monoclinic hafnium(IV) oxide (space group P2₁/c), F interstitial (Fᵢ), net spin 1 μB at charge 0 and 0 μB at charge -1, in a metastable form at charge 0 by HSE06 hybrid DFT (remark: such values missed their lab check) => ħω_eff, charge state q = 0, along the 0/-1 configuration coordinate 29 meV, lattice relaxation energy in charge state -1, starting from the relaxed structure of charge state 0 1.67 eV, Huang–Rhys factor S for relaxation in charge state -1 from the geometry of charge state 0 47, ħω_eff, charge state q = -1, along the 0/-1 configuration coordinate 32 meV, photoluminescence linewidth at 0 K for recombination of a conduction-band electron with the defect in charge state 0 0.62 eV
wurtzite gallium mononitride (space group P6₃mc), B substitutional on Ga (B_Ga), net spin 1 μB at charge +1 and 0 μB at charge 0 by DD-r²SCAN (remark: such values missed their lab check) => ħω_eff, charge state q = +1, along the +1/0 configuration coordinate 38 meV, lattice relaxation energy in charge state 0, starting from the relaxed structure of charge state +1 1.32 eV, Huang–Rhys factor S for relaxation in charge state 0 from the geometry of charge state +1 23, ħω_eff, charge state q = 0, along the +1/0 configuration coordinate 54 meV, photoluminescence linewidth at 0 K for recombination of a conduction-band electron with the defect in charge state +1 0.37 eV
β-trisilicon tetranitride, native Si interstitial (Siᵢ), net spin 1 μB at charge +3 and 0 μB at charge +2, in a metastable form at charge +2 by r2SCAN meta-GGA (remark: one charge would lose its carrier to a band; such values missed their lab check) => ħω_eff, charge state q = +3, along the +3/+2 configuration coordinate 51 meV, lattice relaxation energy in charge state +2, starting from the relaxed structure of charge state +3 1.19 eV, Huang–Rhys factor S for relaxation in charge state +2 from the geometry of charge state +3 24, ħω_eff, charge state q = +2, along the +3/+2 configuration coordinate 44 meV, photoluminescence linewidth at 0 K for recombination of a conduction-band electron with the defect in charge state +3 0.66 eV
InGaZnO4 (space group P2/m), interstitial N, with its cations ordered, net spin 1 μB at charge +2 and 2 μB at charge +1, in a metastable form at charge +2 by r2SCAN meta-GGA (remark: one charge is never the lowest (negative U); one charge would lose its carrier to a band; such values missed their lab check) => ħω_eff, charge state q = +2, along the +2/+1 configuration coordinate 26 meV, lattice relaxation energy in charge state +1, starting from the relaxed structure of charge state +2 1.78 eV, Huang–Rhys factor S for relaxation in charge state +1 from the geometry of charge state +2 51, ħω_eff, charge state q = +1, along the +2/+1 configuration coordinate 32 meV
alpha-quartz SiO2 (space group P3221), P on Si's site next to a vacancy of O, net spin 1 μB at charge +2 and 0 μB at charge +1, in a metastable form at charge +1 by r2SCAN meta-GGA (remark: such values missed their lab check) => ħω_eff, charge state q = +2, along the +2/+1 configuration coordinate 45 meV, lattice relaxation energy in charge state +1, starting from the relaxed structure of charge state +2 1.93 eV, Huang–Rhys factor S for relaxation in charge state +1 from the geometry of charge state +2 35, ħω_eff, charge state q = +1, along the +2/+1 configuration coordinate 50 meV, photoluminescence linewidth at 0 K for recombination of a conduction-band electron with the defect in charge state +2 0.82 eV